Computed values

Crystal	Space group	Case	Method	Remark	Result
SiGe₂C	R3m	-	DFT-PBEsol	doubtful	c 18.89 Å
HgTe	P3221	+1% biaxial strain in the (0001) plane, other dimensions held	DFT-PBE	-	lowest zone-centre optic mode frequency (negative when imaginary) 17.32 1/cm